Calculated properties

trigonal Pt2V2Se5Te3 (space group P3m1) | OFR2 (remark: doubtful: the average over energy may be far from the value at the Fermi level itself, and can even change the other way) | electronic DOS in a window of about ±0.4 eV centered on the Fermi energy 0.563 states/eV per atom
trigonal Mo2VSi3C6 (space group P3m1), +1% [1-100] uniaxial strain | mBEEF | electronic DOS in a window of about ±0.4 eV centered on the Fermi energy 0.297 states/eV per atom | strain-induced change in total energy 0.985 meV/atom | uniaxial stress σ (positive in tension) 2.905 GPa
orthorhombic Ir6Hf3ScY2 (space group Immm) | TASK | electronic DOS in a window of about ±0.4 eV centered on the Fermi energy 0.546 states/eV per atom
monoclinic Hg5SnSe5Te (space group P2/m), at 3 GPa | HSE06 | electronic DOS in a window of about ±0.4 eV centered on the Fermi energy 0.188 states/eV per atom